Calculated properties

Q: What does r2SCAN+rVV10 give for monoclinic La4P2SeBr in P2/m, #10?
A: The E_form is -1.99 eV per atom.

Q: What does r2SCAN+rVV10 give for tetragonal BaCs5I8 in I-4, #82?
A: The E_form is -1.69 eV per atom.

Task: estimate the r²SCAN result for tetragonal Zn3TiMg2 in P4/mmm, #123.
Answer: E_form -0.13 eV per atom

Task: estimate the r²SCAN result for rhombohedral Cr8FeZn3S16 in R3m, #160.
Answer: E_form -1.04 eV per atom